compound; space group; system; method; remark; result
Hf4CuGa; P4/mcc; (101) surface, 4.0 Å film; r2SCAN; -; γ_surf 1.93 J m⁻²
Ga3PAs2; Cc, No. 9; -; HSE06; -; computed VBM–CBM gap 1.82 eV
PdFe2; Fd-3m, No. 227; neutral iron antisite on the palladium site, supercell of 24 atoms; PBEsol; -; "near-Fermi-level density of states (DOS, window half-width ≈ 0.4 eV) 0.905 states/eV per atom; spin polarisation in the vicinity of the Fermi level -10.65 %; total magnetization of the cell 40.66 μB; highest spin magnetic moment among all atomic sites 2.786 μB"
ordered W0.5Mo0.5Te2; -; substitutional tantalum impurity at the tungsten site in a sheet, 1 in every 6 substituted; LDA; -; WF 5.22 eV
Ti2TaSi6; C222; Nb substituting for Ta, 1 in 4; r2SCAN; -; "a 4.741 Å; lattice parameter b 8.183 Å; c lattice constant 6.558 Å; average of the 10 shortest interatomic distances from the doping site 2.687 Å; relative variation of the volume per atom 0.117 %"
(110)-oriented GaZnPdRh surface; F-43m, No. 216; 4.2 Å slab; r2SCAN; -; WF 4.68 eV
VTiO4; P2_12_12_1, No. 19; -; BEEF-vdW; -; "near-Fermi-level density of states (DOS, window half-width ≈ 0.4 eV) 0.270 states/eV per atom; spin polarisation in the vicinity of the Fermi level 95.87 %; highest spin magnetic moment among all atomic sites 0.988 μB"
Rh2La2MgLiSi4; C222, No. 21; -; HSE03; -; average volume per atom 18.2 Å^3/atom
Al2CuNiPt2Ti2; P-4m2, No. 115; substitutional manganese impurity at the copper site, 1 in every 4 substituted; BEEF-vdW; -; near-Fermi-level density of states (DOS, window half-width ≈ 0.4 eV) 0.588 states/eV per atom
(010)-oriented Sn2CdPbTe4 surface; C2/m, No. 12; 11.1 Å slab; N12; -; IP 4.09 eV
NbWCo6; P-6m2; Pd substituting for Co (site 1 of 2), 1 in 18; r2SCAN; doubtful: it includes the strain energy of another functional's geometry; substitution energy E_sub -0.64 eV
Fe3Al; Fm-3m; V substituting for Fe (next to 4 Al and 4 Fe), 1 in 24; TM; doubtful: it includes the strain energy of another functional's geometry; substitution energy E_sub 0.19 eV